crystal, system, method, remark, result
Si-Ge bond breaking by H2O in the water-solvated SiH(GeH3)2-GeH3 cluster model of SiGe, "associative mechanism, in pure water, 3 extra water molecules treated explicitly", ωB97M-V/C-PCM//B3LYP-D4, "this method missed its lab check; in ωB97M-V/SMD it lies below a neighboring minimum, so is no barrier from that side", "Gibbs energy of the first transition state relative to the separated reactants (Si-O forms and 2 H transfers, 25 °C) 121.7 kJ/mol; Gibbs energy of the second transition state relative to the separated reactants (Si-Ge breaks, 25 °C) 132.9 kJ/mol"
water-induced Si–F bond scission in the SiH2(SiH3)–F cluster model of post-halogen-etch Si in aqueous media, "associative mechanism, in pure water, 3 extra water molecules treated explicitly", PBE0-D3(BJ)/SMD//B3LYP-D4, "this method missed its lab check; no saddle was found, so a constrained structure stands in for it", "Gibbs energy of the first transition state relative to the separated reactants (Si-O forms, 25 °C) 24.7 kJ/mol"
the aqueous oxidation of the Si-H bond of Si(OSiH3)2(SiH3)-H (a cluster model of silicon's native oxide) by HO2⁻, "3 further explicit waters, etchant at 1 mol/L, multistep oxidation", LC-ωPBE-D3(BJ)/SMD//B3LYP-D4, "this method missed its lab check; no saddle was found, so a constrained structure stands in for it; in ωB97M-V/SMD it lies below a neighboring minimum, so is no barrier from that side", "Gibbs energy of the first transition state relative to the separated reactants (Si-O forms, 25 °C) 20.8 kJ/mol"
aqueous oxidation of the Ge-Ge bond of Ge(GeH3)(OH)2-GeH3 (a cluster model of germanium) by peracetic acid with HF, "3 extra explicit H2O, preassociated etchant at 1 mol/L, multistep oxidation", LC-ωPBE-D3(BJ)/SMD//B3LYP-D4, "this method missed its lab check; no saddle was found, so a constrained structure stands in for it", "Gibbs energy of the first transition state relative to the separated reactants (Ge-O forms, 25 °C) 50.7 kJ/mol"
W–O bond cleavage in WO2(OH)-OWO2OH (a cluster model of WO3) by HF2⁻ in aqueous solution, "3 additional explicit waters, etchant concentration 1 mol/L, via initial coordination of the entering group to the metal", ωB97M-V/SMD//B3LYP-D4, "this method missed its lab check; in ωB97M-V/SMD it lies below a neighboring minimum, so is no barrier from that side; includes the metal's uptake of water; the metal may hold too few waters; forms with a further bridge, which can be much lower, were left out", "Gibbs energy of the first transition state relative to the separated reactants (W-F forms, 25 °C) -38.7 kJ/mol; Gibbs energy of the third transition state relative to the separated reactants (W-O breaks, 25 °C) -40.2 kJ/mol"
the aqueous cleavage of the Si-Ge bond of SiH2(GeH3)-GeH3 (a cluster model of SiGe) by water, "3 further explicit waters, in pure water, associative path", ωB97M-V/C-PCM//B3LYP-D4, "this method missed its lab check; in ωB97M-V/SMD it lies below a neighboring minimum, so is no barrier from that side", "Gibbs energy of the first transition state relative to the separated reactants (Si-O forms and 2 H transfers, 25 °C) 116.3 kJ/mol"
"Si-N bond breaking by H2O (H3PO4-assisted, aqueous, Si3N4 cluster model SiF3-NHSiH3)", "associative pathway, 3 additional explicit waters, etchant concentration 1 mol/L", PBE0-D3(BJ)/SMD//B3LYP-D4, "this method missed its lab check; no saddle was found, so a constrained structure stands in for it", "Gibbs energy of the first transition state relative to the separated reactants (Si-O forms, 25 °C) 27.8 kJ/mol; Gibbs energy of the sixth transition state relative to the separated reactants (Si-N breaks, 25 °C) 1.5 kJ/mol"
aqueous cleavage of the Ge-Si bond of Ge(OSiH3)(SiH3)2-SiH3 (a cluster model of SiGe under its native oxide) by F⁻, "associative pathway, 3 additional explicit waters, etchant concentration 1 mol/L", r2SCAN-D4/SMD//B3LYP-D4, "this method missed its lab check; no saddle was found, so a constrained structure stands in for it", "Gibbs energy of the first transition state relative to the separated reactants (Ge-F forms, 25 °C) 52.1 kJ/mol"
the aqueous cleavage of the Si-O bond of SiF3-OSiH3 (a cluster model of SiO2) by water (helped by F⁻), "3 further explicit waters, etchant at 1 mol/L, associative path", PBE0-D3(BJ)/SMD//B3LYP-D4, "this method missed its lab check; no saddle was found, so a constrained structure stands in for it; in ωB97M-V/SMD it lies below a neighboring minimum, so is no barrier from that side", "Gibbs energy of the first transition state relative to the separated reactants (Si-F forms, 25 °C) 22.4 kJ/mol"
Si–N bond cleavage by aqueous HF2⁻ in the silicon nitride cluster model SiF3-N(SiH3)2, "associative pathway, 3 additional explicit waters, etchant concentration 1 mol/L", DLPNO-CCSD(T)/CBS//B3LYP-D4 plus ωB97M-V/SMD solvation, "this method missed its lab check; in ωB97M-V/SMD it lies below a neighboring minimum, so is no barrier from that side", "Gibbs energy of the first transition state relative to the separated reactants (Si-F forms and H transfer, 25 °C) 31.0 kJ/mol"
the aqueous cleavage of the Si-N bond of SiF3-NHSiH3 (a cluster model of silicon nitride) by HF2⁻ with NH4⁺, "3 further explicit waters, etchant at 1 mol/L, its parts already together, associative path", PBE0-D3(BJ)/SMD//B3LYP-D4, this method missed its lab check; the vibrations don't confirm a saddle, "Gibbs energy of the first transition state relative to the separated reactants (Si-F forms, 25 °C) 27.6 kJ/mol"
the aqueous cleavage of the Si-H bond of SiF3-H by HF, "3 further explicit waters, etchant at 1 mol/L, associative path", LC-ωPBE-D3(BJ)/SMD//B3LYP-D4, "this method missed its lab check; in ωB97M-V/SMD it lies below a neighboring minimum, so is no barrier from that side", "Gibbs energy of the first transition state relative to the separated reactants (Si-F forms and 2 H transfers, 25 °C) 28.3 kJ/mol"
Si–O bond cleavage in SiF3-OSi(OH)F2 (a cluster model of SiO2) by OH⁻ in aqueous solution, "associative pathway, 3 additional explicit waters, etchant concentration 1 mol/L", PBE0-D3(BJ)/SMD//B3LYP-D4, "this method missed its lab check; no saddle was found, so a constrained structure stands in for it", "Gibbs energy of the first transition state relative to the separated reactants (Si-O forms, 25 °C) -37.9 kJ/mol"
the aqueous cleavage of the Ge-H bond of Ge(GeH3)2(SiH3)-H (a cluster model of SiGe) by OH⁻, "3 further explicit waters, etchant at 1 mol/L, direct path with no adduct", PBE0-D3(BJ)/SMD//B3LYP-D4, "this method missed its lab check; no saddle was found, so a constrained structure stands in for it", "Gibbs energy of the first transition state relative to the separated reactants (Ge-O forms and Ge-H breaks, 25 °C) 126.5 kJ/mol"
the aqueous cleavage of the Si-Cl bond of SiH(SiH3)2-Cl (a cluster model of silicon after a halogen's etch) by water (helped by HF), "3 further explicit waters, etchant at 1 mol/L, associative path", r2SCAN-D4/SMD//B3LYP-D4, "this method missed its lab check; no saddle was found, so a constrained structure stands in for it", "Gibbs energy of the first transition state relative to the separated reactants (Si-O forms, 25 °C) 37.6 kJ/mol"
aqueous cleavage of the Si-O bond of Si(OPO(OH)2)(OSiH3)2-OSiH3 (a cluster model of SiO2) by H3PO4, "associative pathway, 3 additional explicit waters, etchant concentration 1 mol/L", PBE0-D3(BJ)/SMD//B3LYP-D4, "this method missed its lab check; in ωB97M-V/SMD it lies below a neighboring minimum, so is no barrier from that side", "Gibbs energy of the first transition state relative to the separated reactants (Si-O forms and H transfer, 25 °C) 8.7 kJ/mol; Gibbs energy of the second transition state relative to the separated reactants (H transfer, 25 °C) 20.9 kJ/mol"